Relaxed structures from a DFT study of La on Zr's site in HfZrO4 (Pc)

They can include metastable forms and reference structures, such as a clean host or a free molecule. Learned potentials proposed many of the starting structures, and made any amorphous part.

A periodic cell (Hf24LaO96Zr23, charge -1), relaxed in HSE06:
144
Lattice="-5.2731 -10.1022 5.0861 -5.25 5.0511 -10.1482 5.2808 -5.0511 -10.1641" pbc="T T T"
Zr -0.121 -1.179 -17.765
O -1.39 -4.85 -16.486
O -1.372 0.194 -16.496
O -0.685 -2.189 -15.95
Hf -2.428 -6.229 -15.232
Hf 0.206 -3.882 -15.235
Hf -2.422 -1.177 -15.237
O -3.805 -5.236 -13.965
O -1.178 -4.874 -13.966
O -3.811 -0.175 -13.972
O -1.186 0.177 -13.98
O -4.547 -7.923 -13.404
O -1.922 -7.234 -13.43
O -4.541 -2.868 -13.422
O 0.726 -2.874 -13.434
O -1.912 -2.176 -13.431
Zr -2.77 -8.919 -12.676
Zr -5.399 -6.234 -12.678
Zr -0.154 -6.24 -12.671
Zr -2.769 -3.865 -12.686
Zr 2.494 -3.867 -12.69
Zr -0.133 -1.184 -12.705
Zr -2.777 1.199 -12.704
O -1.385 0.199 -11.453
O -4.025 -10.286 -11.406
O -1.398 -9.922 -11.408
O -4.027 -5.216 -11.447
O 1.236 -5.241 -11.415
O -1.407 -4.87 -11.42
O 3.869 -4.858 -11.419
O -4.041 -0.158 -11.436
O -3.344 -7.912 -10.865
O -0.723 -7.261 -10.883
O -5.975 -7.24 -10.866
O 1.941 -2.863 -10.887
O -3.337 -2.845 -10.871
O -6.002 -2.197 -10.902
O -0.698 -2.201 -10.926
O -3.344 2.203 -10.891
Hf 0.19 -8.93 -10.162
Hf -5.09 -3.88 -10.157
Hf 0.207 -3.876 -10.16
Hf -2.432 -1.131 -10.204
Hf -2.442 -11.283 -10.149
Hf -5.074 -8.92 -10.135
Hf -2.446 -6.234 -10.135
Hf 2.834 -6.225 -10.148
Hf -5.074 1.182 -10.145
O -3.818 -10.287 -8.886
O -1.188 -9.926 -8.886
O -3.94 -5.338 -8.949
O 1.498 -5.216 -8.885
O -1.068 -5 -8.947
O 4.097 -4.873 -8.89
O -6.498 -4.839 -8.876
O -3.819 -0.138 -8.914
O -6.465 0.196 -8.878
O -1.178 0.325 -8.909
O -1.83 -1.943 -8.465
O 0.719 -7.941 -8.355
O 0.702 -2.871 -8.353
O -4.672 -2.783 -8.438
O -1.923 -12.285 -8.341
O -4.577 -7.961 -8.296
O -7.185 -7.223 -8.345
O -1.935 -7.239 -8.326
O 3.35 -7.227 -8.336
O -7.248 -2.14 -8.316
O -4.546 2.193 -8.342
Zr -0.137 -1.128 -7.652
Zr -0.147 -11.286 -7.613
Zr -2.777 -8.923 -7.601
Zr 2.486 -8.921 -7.62
Zr -0.109 -6.276 -7.584
Zr -5.408 -6.215 -7.608
Zr -8.046 -3.857 -7.594
Zr 2.495 -3.862 -7.613
La -2.686 -3.787 -7.571
Zr -5.437 -1.165 -7.61
Zr -2.766 1.186 -7.623
O -4.034 -10.299 -6.333
O 1.235 -10.293 -6.347
O -1.406 -9.946 -6.342
O -9.306 -5.226 -6.315
O 1.278 -5.247 -6.347
O -6.688 -4.871 -6.325
O -4.023 -0.192 -6.346
O -1.378 0.192 -6.343
O -4.095 -5.294 -6.242
O -1.27 -5.002 -6.227
O -0.784 -2.26 -5.886
O -0.71 -12.294 -5.792
O -3.328 -7.926 -5.785
O 1.922 -7.91 -5.815
O -0.723 -7.329 -5.806
O -6 -7.248 -5.782
O -8.619 -2.857 -5.775
O 1.905 -2.851 -5.804
O -5.998 -2.2 -5.805
O -3.338 2.183 -5.789
O -3.417 -2.819 -5.519
Hf 0.185 -13.972 -5.068
Hf -2.447 -11.281 -5.073
Hf -5.073 -8.901 -5.091
Hf 0.193 -8.948 -5.069
Hf -7.716 -6.228 -5.058
Hf 0.19 -3.896 -5.081
Hf -2.449 -6.25 -5.039
Hf -5.102 -3.879 -5.018
Hf -2.436 -1.154 -5.037
O -3.828 -10.277 -3.802
O -1.195 -9.926 -3.806
O -9.091 -5.221 -3.79
O -3.825 -5.239 -3.76
O -6.474 -4.876 -3.781
O -1.199 -4.856 -3.762
O -3.835 -0.18 -3.796
O -1.194 0.184 -3.803
O -1.928 -12.28 -3.268
O -4.54 -7.905 -3.263
O -1.92 -7.238 -3.26
O 0.7 -2.857 -3.284
O -7.206 -7.197 -3.226
O -1.924 -2.15 -3.219
O -4.614 -2.915 -3.142
Zr -2.786 -8.915 -2.522
Zr -5.417 -6.236 -2.516
Zr -0.16 -6.235 -2.524
Zr -2.79 -3.856 -2.52
Zr -0.147 -1.179 -2.516
O -1.415 -9.925 -1.262
O -4.035 -10.278 -1.242
O -4.042 -5.241 -1.238
O -1.416 -4.856 -1.241
O -3.359 -7.908 -0.715
O -5.98 -7.239 -0.701
O -3.341 -2.864 -0.682
O -0.707 -2.175 -0.704
Hf -2.464 -11.271 0.011
Hf -5.087 -8.922 0.016
Hf -2.467 -6.221 0.008
O -3.848 -10.283 1.283
O -3.849 -5.234 1.277
O -4.585 -7.932 1.826

A periodic cell (Hf24LaO96Zr23, charge +1, net moment 2 μB), relaxed in HSE06:
144
Lattice="-5.2731 -10.1022 5.0861 -5.25 5.0511 -10.1482 5.2808 -5.0511 -10.1641" pbc="T T T"
Zr -0.174 -1.074 -17.739
O -1.391 -4.876 -16.493
O -1.396 0.191 -16.499
O -0.703 -2.194 -15.973
Hf -2.436 -6.231 -15.211
Hf 0.192 -3.874 -15.227
Hf -2.438 -1.184 -15.232
O -3.816 -5.233 -13.956
O -1.183 -4.876 -13.961
O -3.816 -0.193 -13.976
O -1.186 0.165 -13.98
O -4.551 -7.932 -13.408
O -1.928 -7.211 -13.389
O -4.56 -2.882 -13.421
O 0.717 -2.88 -13.431
O -1.918 -2.192 -13.433
Zr -2.762 -8.931 -12.68
Zr -5.382 -6.256 -12.671
Zr -0.141 -6.237 -12.68
Zr -2.771 -3.881 -12.686
Zr 2.491 -3.874 -12.681
Zr -0.145 -1.206 -12.717
Zr -2.79 1.174 -12.72
O -4.041 -10.275 -11.395
O -1.434 -9.903 -11.351
O -4.023 -5.238 -11.411
O 1.231 -5.213 -11.422
O -1.396 -4.859 -11.415
O 3.877 -4.865 -11.413
O -4.021 -0.214 -11.438
O -1.404 0.176 -11.448
O -3.348 -7.896 -10.855
O -5.974 -7.256 -10.863
O -0.703 -7.23 -10.863
O -3.344 -2.87 -10.874
O 1.934 -2.871 -10.852
O -6.009 -2.226 -10.909
O -0.71 -2.189 -10.889
O -3.378 2.193 -10.938
Hf -2.438 -6.226 -10.151
Hf 2.823 -6.211 -10.152
Hf 0.183 -3.873 -10.156
Hf -2.443 -1.196 -10.156
Hf -5.075 1.142 -10.226
Hf -2.463 -11.302 -10.101
Hf -5.063 -8.913 -10.121
Hf 0.195 -8.902 -10.131
Hf -5.065 -3.882 -10.14
O -3.829 -10.273 -8.865
O -1.178 -9.915 -8.855
O -3.826 -5.24 -8.88
O 1.435 -5.226 -8.888
O -6.446 -4.878 -8.875
O -1.192 -4.863 -8.885
O 4.038 -4.816 -8.882
O -3.855 -0.192 -8.901
O -1.215 0.144 -8.914
O -6.434 0.21 -8.881
O 3.409 -7.234 -8.355
O -7.186 -2.176 -8.362
O -4.501 2.216 -8.355
O -4.565 -7.938 -8.298
O 0.742 -7.906 -8.344
O -7.174 -7.242 -8.313
O -1.916 -7.229 -8.338
O -4.558 -2.874 -8.349
O 0.707 -2.851 -8.348
O -1.93 -2.177 -8.337
O -1.962 -12.243 -8.228
Zr -0.139 -11.282 -7.614
Zr -2.763 -8.917 -7.602
Zr 2.493 -8.916 -7.601
Zr -5.405 -6.223 -7.598
Zr -0.147 -6.227 -7.619
Zr -8.029 -3.855 -7.587
Zr -2.788 -3.865 -7.607
Zr 2.466 -3.847 -7.617
Zr -5.436 -1.205 -7.607
Zr -0.155 -1.189 -7.584
Zr -2.791 1.039 -7.56
O 1.228 -5.239 -6.352
O -6.67 -4.892 -6.362
O -4.021 -10.33 -6.344
O 1.232 -10.291 -6.333
O -1.393 -9.906 -6.318
O -9.304 -5.227 -6.321
O -4.045 -5.234 -6.344
O -1.404 -4.862 -6.349
O -4.055 -0.206 -6.337
O -1.391 0.153 -6.323
O -0.704 -12.273 -5.766
O -3.377 -7.913 -5.801
O 1.918 -7.915 -5.804
O -0.712 -7.244 -5.801
O -8.612 -2.866 -5.773
O 1.923 -2.878 -5.79
O -3.362 -2.849 -5.811
O -5.999 -2.209 -5.808
O -0.716 -2.203 -5.797
O -3.366 2.162 -5.786
O -5.987 -7.229 -5.689
Hf -5.13 -8.989 -5.201
Hf 0.181 -13.971 -5.072
Hf -2.413 -11.302 -5.092
Hf 0.186 -8.933 -5.08
Hf -7.783 -6.196 -5.107
Hf -2.441 -6.223 -5.105
Hf -5.099 -3.879 -5.058
Hf 0.179 -3.891 -5.083
Hf -2.456 -1.205 -5.045
O -3.748 -5.143 -3.87
O -6.595 -4.808 -3.865
O -3.849 -10.275 -3.77
O -1.185 -9.922 -3.787
O -9.17 -5.243 -3.794
O -1.17 -4.895 -3.816
O -3.831 -0.187 -3.806
O -1.194 0.171 -3.788
O -4.545 -8.371 -3.284
O -7.521 -7.322 -3.323
O -2 -7.223 -3.267
O -4.576 -2.874 -3.26
O 0.701 -2.876 -3.29
O -1.919 -2.178 -3.268
O -1.952 -12.242 -3.249
Zr -0.158 -6.252 -2.556
Zr -2.664 -8.951 -2.463
La -5.359 -6.348 -2.509
Zr -2.777 -3.847 -2.523
Zr -0.149 -1.195 -2.521
O -1.366 -4.858 -1.271
O -4 -10.311 -1.225
O -1.379 -9.946 -1.219
O -3.939 -5.133 -1.181
O -3.417 -7.841 -0.787
O -3.363 -2.791 -0.732
O -0.723 -2.196 -0.73
O -6.067 -7.322 -0.487
Hf -2.452 -11.307 0.031
Hf -2.453 -6.197 -0.001
Hf -5.066 -8.962 0.066
O -3.816 -10.288 1.304
O -3.826 -5.232 1.305
O -4.559 -7.938 1.85

A periodic cell (Hf24LaO96Zr23, charge -1), relaxed in HSE06:
144
Lattice="-5.2731 -10.1022 5.0861 -5.25 5.0511 -10.1482 5.2808 -5.0511 -10.1641" pbc="T T T"
Zr -0.121 -1.176 -17.765
O -1.389 -4.848 -16.486
O -1.372 0.196 -16.496
O -0.685 -2.187 -15.95
Hf -2.428 -6.227 -15.232
Hf 0.206 -3.88 -15.235
Hf -2.422 -1.175 -15.237
O -3.804 -5.234 -13.965
O -1.178 -4.872 -13.966
O -3.811 -0.173 -13.972
O -1.185 0.179 -13.98
O -4.547 -7.92 -13.404
O -1.921 -7.232 -13.43
O -4.54 -2.866 -13.422
O 0.727 -2.872 -13.434
O -1.912 -2.174 -13.431
Zr -2.769 -8.917 -12.676
Zr -5.398 -6.232 -12.678
Zr -0.154 -6.238 -12.671
Zr -2.768 -3.862 -12.686
Zr 2.494 -3.864 -12.69
Zr -0.133 -1.182 -12.705
Zr -2.776 1.202 -12.704
O -1.385 0.201 -11.453
O -4.024 -10.284 -11.406
O -1.398 -9.919 -11.407
O -4.026 -5.214 -11.447
O 1.236 -5.239 -11.415
O -1.407 -4.867 -11.42
O 3.869 -4.856 -11.419
O -4.04 -0.156 -11.436
O -3.344 -7.91 -10.865
O -0.723 -7.259 -10.883
O -5.975 -7.238 -10.866
O 1.941 -2.861 -10.887
O -3.337 -2.842 -10.871
O -6.002 -2.195 -10.902
O -0.698 -2.199 -10.926
O -3.343 2.206 -10.891
Hf 0.19 -8.928 -10.162
Hf -5.09 -3.878 -10.157
Hf 0.208 -3.874 -10.16
Hf -2.432 -1.129 -10.204
Hf -2.442 -11.281 -10.149
Hf -5.074 -8.918 -10.135
Hf -2.445 -6.232 -10.135
Hf 2.834 -6.223 -10.148
Hf -5.074 1.184 -10.145
O -3.817 -10.285 -8.886
O -1.188 -9.924 -8.886
O -3.94 -5.336 -8.949
O 1.498 -5.214 -8.885
O -1.067 -4.998 -8.947
O 4.097 -4.871 -8.89
O -6.498 -4.837 -8.876
O -3.818 -0.136 -8.914
O -6.464 0.198 -8.878
O -1.178 0.327 -8.909
O -1.829 -1.941 -8.465
O 0.719 -7.939 -8.355
O 0.702 -2.869 -8.353
O -4.672 -2.78 -8.438
O -1.922 -12.283 -8.341
O -4.577 -7.959 -8.296
O -7.185 -7.221 -8.345
O -1.935 -7.237 -8.326
O 3.351 -7.225 -8.336
O -7.247 -2.138 -8.317
O -4.546 2.195 -8.342
Zr -0.137 -1.126 -7.652
Zr -0.146 -11.284 -7.613
Zr -2.777 -8.921 -7.601
Zr 2.486 -8.919 -7.619
Zr -0.108 -6.274 -7.584
Zr -5.408 -6.213 -7.608
Zr -8.046 -3.855 -7.594
Zr 2.495 -3.86 -7.613
La -2.686 -3.785 -7.571
Zr -5.436 -1.163 -7.61
Zr -2.766 1.188 -7.623
O -4.034 -10.297 -6.333
O 1.235 -10.291 -6.347
O -1.406 -9.944 -6.342
O -9.306 -5.224 -6.315
O 1.278 -5.245 -6.347
O -6.688 -4.868 -6.325
O -4.023 -0.19 -6.346
O -1.378 0.194 -6.343
O -4.094 -5.292 -6.241
O -1.269 -5 -6.227
O -0.784 -2.258 -5.886
O -0.71 -12.292 -5.792
O -3.328 -7.924 -5.785
O 1.922 -7.908 -5.815
O -0.722 -7.327 -5.806
O -6 -7.246 -5.782
O -8.619 -2.855 -5.775
O 1.905 -2.849 -5.804
O -5.998 -2.198 -5.805
O -3.338 2.185 -5.789
O -3.417 -2.817 -5.52
Hf 0.186 -13.97 -5.068
Hf -2.446 -11.279 -5.073
Hf -5.073 -8.899 -5.091
Hf 0.194 -8.946 -5.069
Hf -7.716 -6.226 -5.058
Hf 0.19 -3.894 -5.081
Hf -2.449 -6.248 -5.039
Hf -5.101 -3.877 -5.018
Hf -2.436 -1.152 -5.037
O -3.827 -10.274 -3.802
O -1.195 -9.924 -3.806
O -9.09 -5.218 -3.789
O -3.825 -5.236 -3.76
O -6.474 -4.874 -3.781
O -1.199 -4.854 -3.762
O -3.835 -0.178 -3.796
O -1.193 0.186 -3.803
O -1.928 -12.277 -3.268
O -4.54 -7.903 -3.263
O -1.92 -7.236 -3.26
O 0.7 -2.855 -3.284
O -7.206 -7.195 -3.226
O -1.924 -2.148 -3.219
O -4.613 -2.912 -3.142
Zr -2.786 -8.913 -2.522
Zr -5.416 -6.234 -2.516
Zr -0.16 -6.233 -2.524
Zr -2.79 -3.854 -2.52
Zr -0.146 -1.177 -2.516
O -1.415 -9.923 -1.262
O -4.035 -10.276 -1.242
O -4.042 -5.238 -1.237
O -1.416 -4.854 -1.241
O -3.359 -7.905 -0.715
O -5.98 -7.237 -0.701
O -3.341 -2.862 -0.682
O -0.707 -2.173 -0.704
Hf -2.464 -11.269 0.011
Hf -5.087 -8.92 0.016
Hf -2.467 -6.219 0.008
O -3.848 -10.28 1.283
O -3.848 -5.231 1.277
O -4.585 -7.929 1.826
